Relaxed structures from a DFT study of Ga on In's site at the In core of the 30° Shockley partial in InP (F-43m)

They can include metastable forms and reference structures, such as a clean host or a free molecule. Learned potentials proposed many of the starting structures, and made any amorphous part.

The defect in the dipole's cell (GaIn287P288, charge +2), relaxed in r2SCAN:
576
Lattice="22.3452 -20.4671 0.9988 21.172 20.4671 -0.9253 0 0 16.707" pbc="T T T"
P 13.005 9.786 -0.403
In 27.544 7.23 -0.253
P 27.515 9.779 -0.254
In 15.433 10.627 -0.276
In 29.917 10.623 -0.328
P 15.464 13.194 -0.254
In 17.97 3.837 -0.151
P 17.894 6.389 -0.225
P 25.146 6.375 -0.188
In 20.312 7.228 -0.189
P 20.284 9.783 -0.208
In 22.696 10.629 -0.204
P 22.698 13.185 -0.168
In 17.891 14.039 -0.177
In 25.105 14.035 -0.201
P 22.826 2.97 -0.095
In 25.23 3.823 -0.117
P 17.959 16.602 -0.085
P 25.129 16.59 -0.12
In 20.388 17.468 -0.063
In 15.86 0.442 0.038
In 22.954 0.418 0.042
P 13.523 -0.481 0.141
In 20.708 -2.98 0.177
In 28.002 -2.995 0.245
In 13.549 -3.036 0.294
P 30.525 -7.235 0.397
P 32.963 -3.754 0.374
In 11.177 -6.569 0.483
In 32.944 -6.349 0.488
P 11.227 -4.054 0.494
P 8.743 -7.301 0.625
In 6.347 -3.01 0.735
In 35.406 -2.999 0.808
P 6.39 -0.447 0.87
In 4.057 0.466 0.988
P 42.943 -0.439 1.098
P 35.69 -0.426 1.184
In 40.556 0.433 1.163
P 4.404 3.001 1.24
In 6.859 3.828 1.303
P 6.92 6.385 1.421
In 35.948 3.944 1.502
P 35.976 6.471 1.543
P 9.974 -0.64 1.63
In 33.54 0.728 1.64
In 9.359 7.197 1.619
P 11.893 2.919 1.718
In 31.157 7.252 1.732
P 31.143 9.798 1.748
In 11.794 10.658 1.668
P 33.5 3.215 1.83
In 14.303 3.823 1.847
P 14.244 6.381 1.766
P 28.76 6.403 1.835
P 16.652 9.787 1.823
In 26.308 10.63 1.84
In 28.837 3.859 1.896
P 21.524 6.378 1.907
In 16.668 7.227 1.854
In 23.932 7.228 1.897
P 23.903 9.781 1.883
In 19.074 10.63 1.879
P 19.092 13.19 1.912
P 26.305 13.183 1.873
In 21.508 14.042 1.93
P 19.188 2.977 1.959
P 26.455 2.975 1.981
In 21.598 3.825 1.976
P 21.565 16.601 2.02
In 23.978 17.467 1.995
P 24.201 -0.436 2.13
P 31.39 -0.43 2.097
In 12.244 0.408 2.144
In 19.35 0.428 2.14
In 26.596 0.426 2.105
In 21.944 -16.613 2.24
P 16.95 -0.427 2.188
P 19.529 -17.476 2.284
P 22.007 -14.056 2.33
In 24.426 -13.207 2.338
In 22.001 -6.386 2.342
P 21.939 -3.831 2.269
In 17.104 -2.979 2.301
In 24.35 -2.989 2.281
In 17.219 -13.172 2.386
P 17.204 -10.626 2.421
P 24.448 -10.647 2.372
In 19.616 -9.783 2.373
In 26.869 -9.805 2.42
P 19.588 -7.23 2.358
P 26.864 -7.24 2.391
In 14.753 -6.404 2.446
P 14.71 -3.848 2.408
P 29.253 -3.825 2.37
In 31.681 -2.99 2.426
In 29.285 -6.398 2.467
In 9.963 -3.104 2.475
P 31.725 -10.691 2.565
In 12.375 -9.818 2.564
P 12.358 -7.272 2.608
P 34.16 -7.227 2.605
In 7.535 -6.44 2.715
In 36.593 -6.407 2.821
P 7.56 -3.89 2.773
In 7.822 0.426 2.8
P 36.641 -3.831 2.905
In 39.093 -3.009 3.001
P 2.968 -0.44 3.096
P 39.294 -0.445 3.22
In 0.583 0.437 3.153
In 36.94 0.485 3.295
P 8.134 2.926 3.376
P 37.106 3.024 3.555
In 10.593 3.72 3.746
P 10.584 6.305 3.73
In 34.753 7.24 3.657
Ga 32.322 3.959 3.816
P 32.357 6.326 3.793
In 13.001 7.206 3.837
P 13.005 9.783 3.776
In 29.926 10.655 3.83
In 27.544 7.248 3.924
P 27.523 9.798 3.92
In 15.429 10.635 3.9
P 15.452 13.205 3.921
P 15.529 2.97 3.973
P 30.134 3.067 3.974
In 17.955 3.818 4.032
In 25.216 3.831 4.048
P 17.888 6.375 3.954
P 25.148 6.383 3.984
In 20.306 7.223 3.99
P 20.286 9.781 3.969
In 22.699 10.633 3.975
P 22.715 13.193 4.009
In 17.881 14.04 3.999
In 25.124 14.051 3.976
P 22.821 2.971 4.071
P 17.938 16.603 4.091
P 25.19 16.612 4.055
In 20.365 17.463 4.113
P 20.587 -0.438 4.214
P 27.812 -0.422 4.22
In 15.663 0.425 4.239
In 22.978 0.421 4.2
In 30.167 0.514 4.156
P 23.127 -17.473 4.328
In 25.552 -16.614 4.336
In 18.353 -16.598 4.382
P 25.626 -14.057 4.432
In 20.809 -13.194 4.424
P 23.218 -7.232 4.438
In 18.374 -6.398 4.449
P 18.319 -3.843 4.382
P 25.588 -3.828 4.387
In 20.721 -2.99 4.351
In 28.007 -2.983 4.434
P 13.223 -0.436 4.369
P 18.394 -14.045 4.466
In 28.053 -13.216 4.501
P 28.087 -10.652 4.52
P 20.818 -10.637 4.46
In 15.99 -9.81 4.521
In 23.235 -9.791 4.456
P 15.97 -7.258 4.516
In 25.637 -6.392 4.468
In 13.477 -2.987 4.475
P 13.586 -10.685 4.617
In 30.515 -9.813 4.634
P 30.524 -7.234 4.577
P 32.968 -3.765 4.575
In 11.115 -6.359 4.668
In 32.946 -6.361 4.673
P 11.059 -3.769 4.686
P 8.736 -7.263 4.794
In 6.435 -3.003 4.904
In 35.412 -2.996 4.998
P 6.734 -0.443 4.994
In 4.29 0.425 5.131
P 42.856 -0.442 5.272
In 40.473 0.44 5.338
P 35.679 -0.423 5.362
P 4.442 2.979 5.407
In 6.883 3.812 5.461
P 6.931 6.375 5.584
In 35.946 3.939 5.655
P 35.974 6.468 5.739
In 33.52 0.724 5.834
P 33.488 3.221 5.761
In 9.363 7.197 5.788
In 11.795 10.657 5.846
P 11.843 2.885 5.926
P 14.231 6.358 5.948
In 31.15 7.258 5.872
P 31.139 9.803 5.893
In 14.275 3.793 6.036
P 28.754 6.407 6.007
In 16.657 7.216 6.028
P 16.648 9.78 5.994
In 26.307 10.624 6.018
P 19.195 2.976 6.132
P 26.438 2.975 6.131
In 28.819 3.864 6.05
P 21.527 6.376 6.083
In 23.934 7.224 6.074
P 23.902 9.777 6.06
In 19.07 10.626 6.053
P 19.092 13.188 6.082
P 26.299 13.175 6.056
In 21.509 14.043 6.1
In 21.604 3.823 6.152
P 21.57 16.603 6.182
In 23.982 17.476 6.151
P 16.972 -0.437 6.285
P 24.166 -0.442 6.307
P 31.373 -0.432 6.277
In 19.366 0.426 6.275
In 26.55 0.425 6.283
In 21.926 -16.611 6.422
P 19.507 -17.475 6.464
P 21.998 -14.055 6.507
In 24.416 -13.2 6.517
P 24.444 -10.642 6.548
P 19.583 -7.232 6.542
In 21.996 -6.391 6.522
P 14.711 -3.858 6.533
P 21.932 -3.836 6.452
In 17.103 -2.988 6.456
In 24.342 -2.994 6.46
In 17.215 -13.173 6.568
P 17.202 -10.627 6.607
In 19.614 -9.785 6.553
In 26.867 -9.804 6.6
P 26.862 -7.24 6.568
In 14.758 -6.412 6.602
In 29.284 -6.399 6.649
P 29.25 -3.826 6.554
In 31.678 -2.992 6.625
In 12.105 0.401 6.565
P 31.727 -10.693 6.74
In 12.374 -9.826 6.696
P 12.36 -7.281 6.693
P 34.16 -7.23 6.788
In 7.529 -6.456 6.903
In 9.928 -3.104 6.915
In 36.589 -6.398 7.004
P 7.529 -3.91 6.995
P 36.632 -3.824 7.099
In 39.083 -3.002 7.184
P 2.99 -0.428 7.18
In 7.681 0.443 7.227
In 0.594 0.436 7.261
P 39.26 -0.44 7.411
In 36.886 0.467 7.544
P 8.09 2.962 7.578
P 9.932 -0.631 7.74
P 37.061 3.017 7.732
In 34.765 7.305 7.846
In 10.561 3.739 7.943
P 10.575 6.319 7.909
In 32.328 3.955 7.971
P 32.353 6.486 7.965
In 12.997 7.209 8.014
P 13.006 9.785 7.953
In 29.917 10.622 7.999
P 15.559 2.975 8.146
P 29.989 3.006 8.147
P 17.896 6.388 8.128
In 27.544 7.229 8.111
P 20.284 9.783 8.145
P 27.515 9.778 8.098
In 15.432 10.632 8.074
P 15.461 13.2 8.091
P 22.824 2.968 8.25
In 17.972 3.836 8.203
In 25.227 3.821 8.227
P 25.145 6.373 8.163
In 20.313 7.227 8.166
In 22.697 10.628 8.152
P 22.698 13.185 8.186
In 17.889 14.041 8.171
In 25.105 14.035 8.153
P 25.128 16.589 8.233
In 30.101 0.467 8.325
P 17.957 16.603 8.257
In 20.385 17.47 8.284
P 27.745 -0.451 8.376
P 20.547 -0.43 8.398
In 15.863 0.441 8.392
In 22.95 0.416 8.386
P 23.132 -17.477 8.493
In 25.559 -16.618 8.494
In 20.705 -2.982 8.528
P 13.525 -0.481 8.495
In 18.312 -16.608 8.56
P 18.387 -14.054 8.645
P 25.628 -14.061 8.596
In 20.8 -13.202 8.604
P 20.815 -10.646 8.636
In 23.23 -9.801 8.636
P 23.211 -7.244 8.615
In 18.366 -6.384 8.628
In 25.628 -6.405 8.645
P 18.299 -3.829 8.56
P 25.569 -3.847 8.563
In 13.55 -3.036 8.646
In 27.982 -2.998 8.615
In 28.059 -13.23 8.668
P 28.088 -10.663 8.693
In 15.989 -9.783 8.702
P 15.958 -7.231 8.698
P 13.576 -10.615 8.797
In 30.514 -9.818 8.81
P 30.524 -7.24 8.755
In 11.178 -6.569 8.834
P 11.228 -4.055 8.845
P 32.977 -3.764 8.758
In 32.945 -6.353 8.853
P 8.743 -7.302 8.965
In 6.347 -3.011 9.088
In 35.416 -2.935 9.192
P 6.389 -0.448 9.221
In 4.056 0.465 9.338
P 42.929 -0.435 9.43
In 40.535 0.43 9.486
P 35.588 -0.388 9.577
P 4.403 2.999 9.594
In 6.857 3.827 9.657
P 6.919 6.384 9.775
In 35.918 3.904 9.864
P 35.971 6.447 9.907
P 9.974 -0.64 9.984
P 33.514 3.131 10.031
In 9.358 7.196 9.973
In 11.793 10.658 10.024
P 11.894 2.919 10.073
P 14.245 6.38 10.12
In 31.14 7.298 10.072
P 31.134 9.837 10.086
In 14.305 3.823 10.201
P 28.763 6.391 10.191
In 16.669 7.228 10.205
P 16.652 9.788 10.172
P 23.906 9.778 10.237
In 19.073 10.631 10.231
In 26.312 10.628 10.195
P 26.306 13.182 10.226
P 19.193 2.977 10.312
P 26.429 2.967 10.327
In 21.605 3.822 10.33
In 28.816 3.838 10.27
P 21.528 6.376 10.261
In 23.937 7.223 10.254
P 19.09 13.192 10.263
In 21.506 14.044 10.282
In 23.976 17.468 10.346
P 31.261 -0.462 10.384
P 21.562 16.603 10.368
P 16.956 -0.424 10.542
P 24.17 -0.446 10.483
In 12.245 0.407 10.497
In 19.357 0.428 10.495
In 26.559 0.416 10.466
P 19.506 -17.48 10.627
In 21.924 -16.619 10.589
P 21.927 -3.838 10.622
In 24.336 -2.997 10.635
P 22 -14.063 10.682
In 17.205 -13.181 10.745
In 24.419 -13.215 10.691
P 24.441 -10.656 10.725
In 19.613 -9.789 10.727
P 26.852 -7.256 10.744
P 19.583 -7.235 10.711
In 21.994 -6.393 10.696
P 29.226 -3.851 10.727
In 17.106 -2.977 10.654
In 33.499 0.669 10.682
P 17.203 -10.632 10.776
In 26.862 -9.816 10.773
In 14.755 -6.398 10.8
In 29.272 -6.413 10.823
P 14.712 -3.843 10.761
In 9.963 -3.105 10.828
In 31.639 -2.972 10.773
P 31.725 -10.693 10.919
In 12.377 -9.808 10.92
P 12.359 -7.263 10.96
P 34.163 -7.229 10.964
In 7.537 -6.446 11.063
P 7.561 -3.894 11.125
In 36.596 -6.407 11.172
In 7.82 0.424 11.154
P 36.658 -3.841 11.255
In 39.106 -3.01 11.354
P 2.962 -0.439 11.442
In 0.575 0.436 11.491
P 39.354 -0.458 11.563
In 36.972 0.386 11.65
P 8.133 2.924 11.729
P 37.09 2.964 11.907
In 34.777 7.284 12.012
In 10.592 3.719 12.1
P 10.583 6.304 12.084
P 13.005 9.781 12.13
In 32.377 3.988 12.175
P 32.352 6.512 12.153
In 13 7.205 12.191
In 29.926 10.661 12.188
P 15.532 2.971 12.327
P 30.041 2.966 12.336
P 17.889 6.377 12.307
P 25.154 6.379 12.341
In 20.308 7.223 12.343
In 27.553 7.241 12.282
P 20.287 9.782 12.321
P 27.526 9.793 12.275
In 15.43 10.63 12.252
In 22.701 10.633 12.328
P 15.456 13.197 12.27
In 25.125 14.052 12.328
P 22.823 2.97 12.43
In 17.96 3.819 12.385
In 25.221 3.825 12.41
P 22.714 13.194 12.361
In 17.882 14.036 12.354
P 17.944 16.597 12.446
P 25.187 16.613 12.408
In 30.124 0.392 12.515
In 20.367 17.462 12.467
P 27.743 -0.457 12.581
P 20.59 -0.435 12.574
In 15.667 0.426 12.593
In 22.982 0.42 12.567
P 23.116 -17.474 12.675
In 18.314 -16.619 12.733
In 25.544 -16.616 12.687
P 25.561 -3.852 12.741
P 18.321 -3.837 12.736
In 20.722 -2.987 12.707
P 13.226 -0.434 12.723
P 18.389 -14.061 12.817
P 25.624 -14.059 12.784
In 20.8 -13.204 12.776
P 20.812 -10.647 12.813
In 23.228 -9.802 12.81
P 23.206 -7.244 12.792
In 18.381 -6.389 12.803
In 25.624 -6.409 12.821
In 13.478 -2.984 12.828
In 27.975 -3.004 12.787
In 28.051 -13.217 12.854
P 28.088 -10.653 12.873
In 16.006 -9.789 12.876
P 15.978 -7.241 12.87
P 30.53 -7.233 12.928
P 32.987 -3.738 12.909
P 13.605 -10.647 12.972
In 30.516 -9.81 12.987
In 11.115 -6.354 13.022
In 32.947 -6.33 13.02
P 11.059 -3.765 13.04
P 8.736 -7.257 13.149
In 6.435 -3.008 13.257
P 6.728 -0.446 13.347
In 35.454 -2.983 13.351
In 4.283 0.424 13.483
In 33.598 0.663 13.494
P 42.882 -0.445 13.627
In 40.504 0.434 13.688
P 35.84 -0.473 13.786
P 4.438 2.979 13.758
In 6.88 3.811 13.813
P 6.93 6.374 13.937
In 35.955 3.915 14.013
P 35.985 6.455 14.083
In 9.362 7.197 14.141
P 33.573 3.107 14.248
In 11.793 10.662 14.196
P 11.842 2.884 14.279
P 14.231 6.357 14.301
In 31.14 7.301 14.255
P 16.648 9.779 14.349
P 31.134 9.838 14.268
In 14.275 3.792 14.389
In 28.82 3.837 14.4
P 21.528 6.377 14.437
P 28.763 6.391 14.365
In 16.657 7.216 14.381
In 23.937 7.223 14.427
P 23.904 9.777 14.414
In 19.07 10.626 14.407
In 26.31 10.625 14.371
P 19.092 13.187 14.438
P 26.299 13.176 14.409
P 19.198 2.978 14.488
P 26.433 2.969 14.505
In 21.608 3.823 14.51
In 21.509 14.043 14.454
P 21.569 16.603 14.538
In 23.982 17.477 14.506
P 16.974 -0.434 14.64
P 31.496 -0.379 14.594
In 19.369 0.428 14.633
P 24.174 -0.443 14.68
In 26.563 0.418 14.659
P 19.502 -17.477 14.814
In 21.919 -16.613 14.772
P 21.93 -3.836 14.809
In 17.105 -2.985 14.811
In 24.341 -2.995 14.816
P 21.999 -14.057 14.859
In 17.217 -13.175 14.917
In 24.416 -13.201 14.869
P 24.445 -10.643 14.901
In 19.617 -9.785 14.907
P 19.585 -7.231 14.896
P 26.865 -7.241 14.92
In 21.997 -6.391 14.877
P 14.713 -3.853 14.888
P 29.259 -3.824 14.892
In 31.672 -2.919 14.927
In 12.105 0.401 14.918
P 17.207 -10.627 14.96
In 12.377 -9.813 15.049
In 26.868 -9.804 14.952
P 12.362 -7.27 15.049
In 14.761 -6.405 14.956
In 29.287 -6.392 14.994
P 31.727 -10.692 15.093
P 34.16 -7.225 15.134
In 7.531 -6.459 15.263
P 7.529 -3.912 15.35
In 9.927 -3.104 15.269
In 36.597 -6.42 15.359
P 36.656 -3.855 15.449
In 39.097 -3.004 15.542
P 2.992 -0.428 15.539
In 0.598 0.437 15.624
In 7.678 0.442 15.58
P 39.343 -0.45 15.788
In 36.986 0.474 15.85
P 8.088 2.961 15.93
P 9.931 -0.631 16.094
P 37.09 3.018 16.103
In 34.772 7.309 16.174
In 10.56 3.739 16.295
In 32.367 3.94 16.333
P 10.574 6.319 16.262
P 32.367 6.474 16.325
In 12.996 7.21 16.367
P 15.558 2.975 16.499
P 30.02 3.005 16.509
In 30.194 0.462 16.623
P 27.822 -0.441 16.744
P 23.132 -17.475 16.844
In 25.56 -16.617 16.846
P 20.55 -0.428 16.757
In 18.333 -16.604 16.924
P 25.63 -14.059 16.95
P 18.301 -3.827 16.916
P 25.584 -3.837 16.917
P 18.397 -14.05 16.996
In 20.809 -13.198 16.956
In 28.06 -13.227 17.021
P 28.089 -10.659 17.047
P 20.821 -10.641 16.991
In 23.235 -9.795 16.989
P 23.219 -7.237 16.969
In 18.368 -6.382 16.981
In 25.636 -6.397 16.996
P 13.579 -10.612 17.147
In 15.992 -9.781 17.051
P 15.959 -7.229 17.051
In 30.515 -9.814 17.163
